Calculated properties

amorphous HfO2 with 6.7 OH per nm², reaction C4H7O2* + H* → nPrCOOH at a full inhibitor layer of butanoic acid (bound by nPrCOOH + OH* → C4H7O2* + H2O; 5.0 per nm²), 1.19 nm² cell by transition-state theory on optB88-vdW//r2SCAN+rVV10 (remark: r2SCAN+rVV10 missed its lab check on layers' densities and losses; one patch of a glass that a learned potential made) → Arrhenius activation energy in the forward direction at 250 °C 1.33 eV, log10 of the forward reaction rate constant in s⁻¹, T = 250 °C 0.6, log k<sub>b</sub> (base 10, backward reaction, s⁻¹) at 250 °C 12.7, E<sub>a</sub>,des of the gaseous product at 250 °C (Arrhenius) 1.25 eV, log10(k<sub>des</sub>/s⁻¹) of the gaseous product at 250 °C 6.5
a-SiO<sub>2</sub> (4.1 OH/nm²), reaction C4H7O2* + H* → C3H8 + CO2* at a full inhibitor layer of butanoic acid (bound by nPrCOOH + OH* → C4H7O2* + H2O; 3.4 per nm²), 1.45 nm² surface unit cell by transition-state theory on ωB97M-V//r2SCAN+rVV10 (remark: r2SCAN+rVV10 missed its lab check on layers' densities and losses; a higher saddle may lie on the way; one patch of a glass that a learned potential made; the slab has a lower form; with estimated vibrations) → Arrhenius activation energy in the forward direction at 250 °C 3.81 eV, log10 of the forward reaction rate constant in s⁻¹, T = 250 °C -23.2, log k<sub>b</sub> (base 10, backward reaction, s⁻¹) at 250 °C 3.0